Computed values

At the rev-vdW-DF2 level, one C atom filling a single W vacancy 5.1 Å beneath the Si-terminated (112) facet of tetragonal-phase WSi₂ (C relaxes off the site) (remark: metastable, as a structure with a displaced host atom lies lower) shows a height of C relative to the top atomic plane of the clean surface of -4.99 Å, a C displacement from the ideal lattice site of 1.21 Å, a shortest C–Si distance of 1.85 Å, a q_Bader(C) of -2.41 e and a largest atomic displacement in the host lattice of 1.12 Å. At the rev-vdW-DF2 level, C-doped stepped Ir(211) (one substitutional dopant in the top plane) (C relaxes off the site) shows a height of C relative to the top atomic plane of the clean surface of -0.43 Å, a C displacement from the ideal lattice site of 1.89 Å, a shortest C–Ir distance of 1.96 Å, a q_Bader(C) of -0.46 e and a largest atomic displacement in the host lattice of 0.09 Å. According to rev-vdW-DF2, C in place of one Si atom 3.0 Å below the Co/Si-terminated CoSi(100) surface (C relaxes off the site) has a height of C relative to the top atomic plane of the clean surface of -2.30 Å, a C displacement from the ideal lattice site of 0.91 Å, a shortest C–Co distance of 1.81 Å, a shortest C–Si distance of 2.21 Å, a q_Bader(C) of -0.79 e and a largest atomic displacement in the host lattice of 0.29 Å. At the rev-vdW-DF2 level, Si-terminated Mo₃Si(110) with one Mo atom 2.4 Å below the surface replaced by C (remark: a host atom moved far off its site) shows a height of C relative to the top atomic plane of the clean surface of -2.91 Å, a C displacement from the ideal lattice site of 0.78 Å, a shortest C–Si distance of 2.03 Å, a shortest C–Mo distance of 2.25 Å, a q_Bader(C) of -1.63 e and a largest atomic displacement in the host lattice of 1.31 Å. According to rev-vdW-DF2, C_Si in Ti₅Si₃(0001) (Si/Ti-terminated, site depth 2.6 Å) has a height of C relative to the top atomic plane of the clean surface of -2.76 Å, a C displacement from the ideal lattice site of 0.39 Å, a shortest C–Ti distance of 2.22 Å, a q_Bader(C) of -1.84 e and a largest atomic displacement in the host lattice of 0.40 Å. According to rev-vdW-DF2, the C_Rh defect 5.2 Å below the Rh(110) surface (C relaxes off the site) has a height of C relative to the top atomic plane of the clean surface of -3.99 Å, a C displacement from the ideal lattice site of 1.77 Å, a shortest C–Rh distance of 1.96 Å, a q_Bader(C) of -0.44 e and a largest atomic displacement in the host lattice of 0.09 Å.